Calculated properties

DFT-PBE gives a neutral vacant Rh site (Va(Rh)) (site 2 of 2) in Rh₅PtB₆ (space group R32) (24-atom cell) a D(E) averaged from about 0.4 eV below to about 0.4 eV above EF of 0.291 states/eV per atom.
DFT-PBEsol gives the (11-20) surface of PdTeSe (space group P3m1) (9.8 Å film) a mean NN distance of 2.510 Å, a z_max − z_min of the slab's atomic positions of 7.494 Å and a shortest nearest-neighbor distance of 2.434 Å.
DFT-PBE predicts that TiPtSi₂(100) (space group Pmn2₁) (6.1 Å film) has a calculated bandgap of 0.00 eV.
RPBE gives Cd₂SiGeO₆ (space group R-3) (remark: doubtful: it includes the strain energy of another functional's geometry) a formation energy per atom of -1.33 eV/atom.
DFT (LDA) predicts that a (0001)-oriented surface of gray antimony (Sb) (7.4 Å film) (remark: doubtful) has a D(E) averaged from about 0.2 eV below to about 0.2 eV above EF of 0.089 states/eV per atom.
DFT-r2SCAN predicts that orthorhombic PtSi(001) (9.0 Å film) has a vacuum work function of 4.90 eV. In experiments on PtSi (Pnma), the work function is 5.4 eV (300 K).
DFT-r2SCAN gives ordered InP₀.₈As₀.₂(100) (space group Imm2) (6.4 Å film) a calculated bandgap of 0.92 eV.
vdW-DF-C09 predicts that TiSiC₂(11-20) (space group P3m1) (8.0 Å film) has an electron affinity of 3.29 eV.
DFT-r2SCAN predicts that substitutional Bi on the Ru site (Bi(Ru)) in ZrRuO₄ (space group Cmmm) (1 in 4) (remark: doubtful: it includes the strain energy of another functional's geometry) has a substitution energy E_sub of 0.49 eV.
DFT-PBEsol gives the (11-20) surface of ScGaN2 (space group R-3m) (4.7 Å film) an electron affinity of 3.71 eV.
DFT-PBE gives AlBNP(11-20) (space group P3m1) (6.3 Å film) a calculated bandgap of 1.91 eV.
DFT-PBE predicts that ordered Mg₀.₅Zn₀.₅F₂(100) (space group Cmmm) (6.7 Å film) has a mean NN distance of 1.977 Å, a z_max − z_min of the slab's atomic positions of 6.178 Å and a shortest nearest-neighbor distance of 1.909 Å.
DFT-PBE gives a sheet of InSb₃Te₆ (space group Cm) (2 layers) (remark: doubtful) an IP of 4.76 eV.
DFT-PBE gives a neutral Si vacancy (6-fold site) in Pt2Si3 (space group P63/mmc) (30-atom cell, Si-rich) (remark: doubtful: it includes the strain energy of another functional's geometry) an energy of formation of 0.86 eV.
DFT-r2SCAN gives InAl₂N₂P(11-20) (space group P3m1) (5.2 Å film) a calculated direct band gap of 1.048 eV.
PBE+D3(BJ) gives a neutral F interstitial defect (Fᵢ) in ordered In₀.₇₅Ga₀.₂₅Se (space group P3m1) (32-atom cell) a calculated gap between the highest occupied and lowest unoccupied levels of 0.000 eV and a calculated maximum gap around the Fermi energy of 0.211 eV.